Calculated properties

| Crystal | Symmetry | Case | Theory | Separation of the tin–sulfur neighbours most extended by the load at 0% applied tensile strain [Å] | Separation of the tin–sulfur neighbours most extended by the load at 1% applied tensile strain [Å] | Separation of the tin–sulfur neighbours most extended by the load at 2.5% applied tensile strain [Å] | Separation of the tin–sulfur neighbours most extended by the load at 5% applied tensile strain [Å] | Separation of the tin–sulfur neighbours most extended by the load at 7.5% applied tensile strain [Å] | Separation of the tin–sulfur neighbours most extended by the load at 10% applied tensile strain [Å] |
|---|---|---|---|---|---|---|---|---|---|
| SnS2 | P-3m1 | 1T polytype, pulled in tension in the [2-1-10] direction, other stresses relaxed | r2SCAN+rVV10 | 2.572 | 2.581 | 2.595 | 2.620 | 2.645 | 2.673 |